Simulation summary

Task: estimate the DFT-r2SCAN result for an In atom (bonded to 6 O; 2.87 Å from the defect) at interstitial H (charge -1; as a hydroxyl; nearest metals In at 2.6 Å, Ga at 2.8 Å, Ga at 2.8 Å, In at 2.9 Å and Ga at 3.0 Å) in amorphous In-Ga-O with In:Ga = 3:1 (remark: not checked against measurements; a learned potential made the glass; it may ionize in a larger cell; metals trap two of the electrons, and in HSE06 such forms are almost never as stable as charge +1; without the cell's charged background, about 0.2 eV higher per unit of positive charge; with the core hole its sign may differ).
Answer: initial-state In 1s core-level binding energy shift relative to the In average in the defect-free film -0.09 eV and In 1s binding energy shift in the initial-state approximation, relative to the same atom without the defect -0.14 eV

Task: estimate the r2SCAN+rVV10//rev-vdW-DF2 result for Si₂Cl₆ surface species on a TaSi₂(101̄2) slab with silicon termination (remark: the same calculation in rev-vdW-DF2 missed its lab check on binding energies).
Answer: harmonic Gibbs free energy of adsorption at 10 Pa and 200 °C 0.77 eV, harmonic Gibbs free energy of adsorption at 10 Pa and 300 °C 1.03 eV and harmonic Gibbs free energy of adsorption at 10 Pa and 400 °C 1.29 eV

Task: estimate the ωB97X-D3(BJ) result for gaseous POI2⁻ (singlet, anion of: diiodooxophosphorus).
Answer: Hirshfeld charge of the phosphorus atom 0.15 e, Hirshfeld charge of the oxygen atom -0.42 e and Hirshfeld charge on each I atom -0.37 e

Q: What does r2SCAN+rVV10 give for the reaction OH* + aniline → NHPh* + H2O on 4H-SiC(0001) with each outermost Si atom capped by a single OH (0.98 nm² cell) (remark: this method missed its lab check on barriers; a higher saddle may lie on the way; an unconfirmed saddle; on the hexagonally stacked one of this polytype's two terraces)?
A: The activation barrier from the adsorbed state is 3.31 eV and the TS energy relative to separated reactants is 2.68 eV.

Q: What does DFT-HSE06 give for P on O's site in InGaZnO4 (P2/m) (Ga and Zn ordered in rows, charge 0, spin 1/2, on the O site with 2 Ga and 2 Zn at a mean 2.03 Å, about Cs symmetry, nucleus: O with 2 Ga at 1.86 to 1.87 Å and 1 Zn at 2.04 Å, 2.96 Å from the atom with the most spin) (remark: this charge is never the stable one)?
A: The ¹⁷O A-tensor eigenvalue of smallest magnitude is -23.3 MHz, the intermediate-magnitude principal value of the ¹⁷O hyperfine tensor is -23.5 MHz, the ¹⁷O principal hyperfine coupling constant (largest in magnitude) is -42.6 MHz and the core correction A_1c to the ¹⁷O Fermi-contact hyperfine coupling is 4.79 MHz.

Task: estimate the DFT-r2SCAN result for beta-Ga₂O₃ (C2/m) containing 3.2×10²¹ tantalum atoms per cubic centimeter in place of 8.33% of its gallium atoms (periodic array of neutral dopants, site beside 6 O, at the undoped r2SCAN lattice, no spin-orbit coupling) (remark: not checked against measurements; dopant states pin the Fermi level, so the carrier count is an estimate).
Answer: CBM weight on Ta 8.0 % and minority-spin CBM minus majority-spin CBM 0.116 eV

Task: estimate the DFT-r2SCAN result for the fcc Ir(111) / 4 atomic planes of hcp Ru(0001) / fcc Ir(111) junction (listed from the bottom up, strained by up to 0.4%, close-packed rows parallel, the two leads aligned) (remark: an idealized interface).
Answer: net Bader charge per unit area of the lower Ir -1.8 e/nm², Bader charge per area on the Ru (positive = electron loss) 3.7 e/nm² and σ_Bader(Ir, top) -1.8 e/nm²

Task: estimate the r2SCAN molecular dynamics result for the recoil ejection of SiH from the surface of H-terminated Si(111) (one H per surface Si atom) (kick 25° from the outward normal at a random open azimuth to the group SiH as a whole, which has 3 Si-Si bonds to the surface and whose Si lies 1.50 Å below the highest atom, 1.15 nm² cell at 0 K, one trajectory after a recoil of 10.03 eV).
Answer: upward displacement of the SiH after 7.88 fs 0.57 Å, upward displacement of the SiH after 15.02 fs 1.03 Å, upward displacement of the SiH after 24.85 fs 1.54 Å, upward displacement of the SiH after 37.5 fs 2.04 Å, upward displacement of the SiH after 52.21 fs 2.52 Å and upward displacement of the SiH after 71.81 fs 3.03 Å

Task: estimate the BEEF-vdW on rev-vdW-DF2 geometries result for an ordered monolayer of the thiol C11H24OS (R-SH → RS* + H*, R = 11-hydroxyundecyl, H* on a surface anion) on bare anatase TiO2(101) (5.17 molecules per nm², 2 per cell) (remark: this kind of calculation missed its lab check; such changes were mostly too negative; protons moved, so the layer isn't quite the equation's product).
Answer: work function change upon coating (vacuum level shift, no band bending) -0.39 eV

Q: What does transition-state theory on rev-vdW-DF2//r2SCAN+rVV10 give for the reaction O-H* + Hf(OtBu)4 → O-Hf(OtBu)3* + tBuOH (Hf(OtBu)4 = tetrakis(tert-butoxo)hafnium) on β-Si₃N₄(0001) with 6.0 × 10¹⁴ cm⁻² OH and 6.0 × 10¹⁴ cm⁻² NH (1.50 nm² cell, gas at 10 Pa) (remark: this method missed its lab check on sticking probabilities; the slab has a lower form)?
A: The Arrhenius activation energy of the surface reaction starting from the adsorbed state at 250 °C is 0.37 eV, the common logarithm of the forward reaction rate coefficient (per second, from the adsorbed state) at 250 °C is 7.1, the lg(k_rev/s⁻¹), T = 250 °C is 4.5 and the log10 of the reaction probability per impingement at T = 250 °C is -7.0.

Task: estimate the scalar-relativistic PBE0 result for an isolated system of two neutral yttrium atoms (lowest electronic state found, relative to the separate atoms) (remark: not checked against measurements).
Answer: interatomic potential energy U(r) at r = 1.3 Å 59.90 eV, interatomic potential energy U(r) at r = 1.4 Å 39.87 eV, interatomic potential energy U(r) at r = 1.5 Å 26.45 eV, interatomic potential energy U(r) at r = 1.6 Å 17.38 eV, interatomic potential energy U(r) at r = 1.8 Å 7.019 eV and interatomic potential energy U(r) at r = 2 Å 2.086 eV

Q: What does optB88-vdW//rev-vdW-DF2 give for CH₃C(CH)O adsorbed on the Co(0001) surface (remark: the same calculation in rev-vdW-DF2 missed its lab check)?
A: The formation energy relative to CH₄(g), H₂O(g) and H₂(g) is 2.55 eV.

Task: estimate the LAK + Boltzmann transport with a constant mean free path result for hexagonal LaPdAs (P6₃/mmc, No. 194) (r2SCAN structure) (remark: the same calculation in r2SCAN missed its lab check; its Fermi surface is small, so slight doping could change this greatly; the mean Hall coefficient's sign depends on the scattering that is assumed; so anisotropic that a polycrystal's value can lie far from the mean).
Answer: ordinary low-field Hall coefficient R_H for B ∥ a at 295 K (negative for electrons) 3.10 ×10⁻¹⁰ m³/C, weak-field ordinary Hall constant at 295 K for a c-axis field (positive if hole-like) -12.1 ×10⁻¹⁰ m³/C and orientationally averaged weak-field ordinary Hall coefficient at 295 K -1.97 ×10⁻¹⁰ m³/C

Q: What does RPBE//rev-vdW-DF2 give for CH₂OH adsorbed on Ru/Si-terminated CsCl-type RuSi(110) (remark: the same calculation in rev-vdW-DF2 missed its lab check)?
A: The formation energy relative to CH₄(g), H₂O(g) and H₂(g) is 2.11 eV.

Q: What does rev-vdW-DF2 give for AlCl adlayer on Al-terminated Al₃Ta(110) (1.4 nm² cell) (remark: lies above a mixture of thinner and denser layers in rev-vdW-DF2)?
A: The WF at 2.9 per nm² is 4.84 eV and the average Bader charge per adsorbate at a coverage of 2.9 nm⁻² is -0.29 e.

Task: estimate the rev-vdW-DF2//r2SCAN+rVV10 result for the reaction Ca* + Hacac(g) → Ca(acac)* + H* (on O) at a top Ca atom (originally bonded to 5 O) on pristine CaO(100) surface (1.37 nm² cell) (remark: not checked against measurements).
Answer: ligand-uptake reaction energy -1.92 eV

Q: What does DFT-PBEsol give for coherently strained Nb on Re(0001) (remark: the same calculation in r2SCAN+rVV10 missed its lab check on wetting; the program warned about an electronic state)?
A: The E_b(1 ML) = (E_slab + N E_atom − E_ML/slab)/N is 7.66 eV.

Task: estimate the r2SCAN on HSE06 geometries result for a F-for-O substitution neighboring interstitial H in baddeleyite-type HfO₂ (charge +1, spin 1/2, on the O site with 3 Hf at a mean 2.08 Å, about C1 symmetry, nucleus: H with 1 O at 0.98 Å and 1 Hf at 2.34 Å, part of the defect, 2.34 Å from the atom with the most spin) (remark: this charge is never the stable one).
Answer: ¹H isotropic hyperfine coupling constant 6.54 MHz, ¹H dipolar hyperfine coupling T (A∥ = a_iso + 2T) 1.92 MHz and Voronoi atomic spin population ρ 0.010 electrons

Q: What does rev-vdW-DF2 on r2SCAN+rVV10 geometries give for the reaction P=O + HF → P(F)-OH of one molecule with one P=O bond in borophosphosilicate glass with three B and two P to 14 Si (modelled as Si28B6P4O75) (lowest found in a search over such bonds) (remark: the same calculation in r2SCAN+rVV10 missed its lab check on reaction energies; the glass is a bond-switching model)?
A: The Δ_rE relative to the infinitely separated molecule and glass, negative if exoergic is -0.40 eV.

Q: What does PBEsol ΔSCF on r2SCAN+rVV10 geometries give for a Cl atom (in Cl2Sn; bonded to Sn, and to Ru of the surface) of reacted SnCl4 (split into Cl2Sn (on Ru) and 2 × Cl (on Al and Ru)) on pristine RuAl(110) (coverage 1.00 per nm²) (remark: not checked against measurements; other products may be lower)?
A: The Cl 2p3/2 BE shift (after adding the work function of the surface without adsorbates, reference: Cl attached to Sn in SnCl₄ vapor) is -3.04 eV.

Task: estimate the optB88-vdW//rev-vdW-DF2 result for Al(CH₃)₂Cl* ⟶ Al(CH₃)₂* + Cl* at the Al-terminated (110) facet of γ-phase TiAl (remark: this method puts whole depositions too far uphill).
Answer: ΔE_r (each adsorbed species calculated separately) 0.37 eV

Task: estimate the rev-vdW-DF2 result for CH₂CHCHCO adsorbed on the Rh(211) surface (remark: this method missed its lab check).
Answer: adsorption energy E_ads (negative = bound) -3.17 eV and formation energy relative to CH₄(g), H₂O(g) and H₂(g) 3.25 eV

Task: estimate the B2GP-PLYP-D3(BJ)//ωB97X-D3(BJ) result for the gas-phase dissociation AuMe(PF3) → Au(PF3) + CH3 (remark: not checked against measurements).
Answer: energy required to break the bond at T = 0 K 3.34 eV

Q: What does r2SCAN + a Boltzmann size-effect model give for LiRhAl2 (Fm-3m) ((110) top surface, current in that plane and perpendicular to [1-10], single crystal with fully diffuse surfaces) (remark: not checked against measurements; its bulk resistivity comes from a calculation that missed its lab check)?
A: The resistivity of a 5 nm wide square wire at 295 K is 26.2 μΩ·cm, the resistivity of a 10 nm wide square wire at 295 K is 17.4 μΩ·cm and the resistivity of a 20 nm wide square wire at 295 K is 12.8 μΩ·cm.